Computed values

## reaction Mo((CH3)3CN)(N(CH3)2)* → Mo(N(CH3)2)* + (CH3)3CN* on Si-terminated tetragonal MoSi2(112)
rev-vdW-DF2 results
remark: this method puts whole depositions too far uphill
reaction energy for separately adsorbed reactants and products: 0.08 eV

## elementary step MoO$_2$N* → MoO$_2$* + N* over Mo/N-terminated β-Mo$_2$N(001)
optB88-vdW//rev-vdW-DF2 results
remark: this method puts whole depositions too far uphill
reaction energy for separately adsorbed reactants and products: -0.45 eV

## β-Si$_3$N$_4$(0001) with 6.0 OH/nm² and 6.0 NH/nm², reaction O-H* + Hf(MeCp)2Me2 → O-Hf(MeCp)2Me* + CH4 (Hf(MeCp)2Me2 = dimethylbis(methylcyclopentadienyl)hafnium), A = 1.50 nm² per cell
optB88-vdW//r2SCAN+rVV10 results
remark: not checked against measurements; the slab has a lower form
energy change of reaction from isolated reactants to adsorbed products: -2.74 eV
energy of the separated products relative to the separated reactants: -2.53 eV
reaction energy from the separated reactants to the separated products, with the surface annealed: -2.62 eV
E$_{des}$ of the gaseous product: 0.22 eV

## AlH$_3$I* → AlH$_3$* + I* on the Al-terminated θ-CuAl$_2$(001) surface
optB88-vdW//rev-vdW-DF2 results
remark: this method puts whole depositions too far uphill
reaction energy for separately adsorbed reactants and products: 0.10 eV

## conversion of adsorbed CCCHCHO and adsorbed oxygen into adsorbed CCCHCO and adsorbed OH on Cu(111)
rev-vdW-DF2 results
remark: not checked against measurements
reaction energy for separately adsorbed reactants and products: 0.27 eV

## the reaction Ni(tmeda)Cl2* → Ni(CH3N(CH2)CH2CH2N(CH3)CH3)Cl2* + H* on Ni/Si-terminated NiSi(111), tmeda: tetramethylethylenediamine
RPBE//rev-vdW-DF2 results
remark: this method puts whole depositions too far uphill; may be bound too weakly, as this method favours another spin
reaction energy for separately adsorbed reactants and products: -1.27 eV

## buckled-dimer p(2×2) phase of the clean Si$_{0.5}$Ge$_{0.5}$ (100) face, reaction SiH4 → SiH3* + H*, A = 1.22 nm² per cell
rev-vdW-DF2//r2SCAN+rVV10 results
remark: not checked against measurements; one random arrangement of the alloy
energy change of reaction from isolated reactants to adsorbed products: -1.55 eV

## dissociation of adsorbed MoO$_2$ into adsorbed MoO and O on Mo(110)
r2SCAN+rVV10//rev-vdW-DF2 results
remark: this method puts whole depositions too far uphill
reaction energy for separately adsorbed reactants and products: -0.01 eV

## amorphous MoO$_3$ with 4.1 × 10¹⁴ OH/cm² (model of Mo native oxide), reaction [C4H9S]* + Hf(NMe2)4 → NMe2* + [C4H9S]Hf(NMe2)3 (Hf(NMe2)4 = tetrakis(dimethylamido)hafnium) at a full inhibitor layer of butanethiol (bound by BuSH + OH* → C4H9S* + H2O; 4.1 per nm²), less one molecule per cell,, A = 1.46 nm² per cell
r2SCAN+rVV10 results
remark: not checked against measurements; in the adsorbed product the ligand only bridges to the surface; one patch of a glass that a learned potential made
energy change of reaction from isolated reactants to adsorbed products: -0.53 eV

## dissociation of adsorbed CH$_2$CHC(O)CHC into adsorbed CHCHC(O)CHC and H on Ru(0001)
optB88-vdW//rev-vdW-DF2 results
remark: not checked against measurements
reaction energy for separately adsorbed reactants and products: -0.10 eV

## reaction Ir(acac)(CO)2* → Ir(acac)(CO)* + CO* on Ir(211), acac: acetylacetonate
r2SCAN+rVV10//rev-vdW-DF2 results
remark: this method puts whole depositions too far uphill
reaction energy for separately adsorbed reactants and products: -0.63 eV

## otherwise unpassivated Si(001)-(2×1), reaction SH* → S* + H* (decomposition of an adsorbed fragment; the group's H moves to a surface Si atom that is two bonds from its site, and its S atom bonds to a surface Si atom that is two bonds from its site) at the two atoms of one dimer (Si-SH and Si-H), A = 2.36 nm² per surface cell
RPBE//r2SCAN+rVV10 results
remark: not checked against measurements
ΔE$_r$ (product at best site found): -0.44 eV

## the reaction SiH2* → SiH* + H* on Si-terminated NiSi2(111)
r2SCAN+rVV10//rev-vdW-DF2 results
remark: not checked against measurements
reaction energy for separately adsorbed reactants and products: -0.14 eV

## Al(C$_2$H$_5$)$_3$Cl* + RuCl(CO)$_3$* → Al(C$_2$H$_5$)$_2$Cl* + Ru(C$_2$H$_5$)Cl(CO)$_3$* on RuAl(100) (Al termination)
r2SCAN+rVV10//rev-vdW-DF2 results
remark: this method puts whole depositions too far uphill; a pose with a barely broken bond is lower
reaction energy for separately adsorbed reactants and products: 0.18 eV

## CHCO* dissociation into CH* and CO* on Pt(111)
rev-vdW-DF2 results
remark: not checked against measurements
reaction energy for separately adsorbed reactants and products: -1.00 eV

## surface decomposition of CH$_3$CH$_2$CH$_2$* to CH$_3$CH$_2$CH* + H* on the Al termination of Al$_3$Ti(110)
r2SCAN+rVV10//rev-vdW-DF2 results
remark: not checked against measurements
reaction energy for separately adsorbed reactants and products: 0.19 eV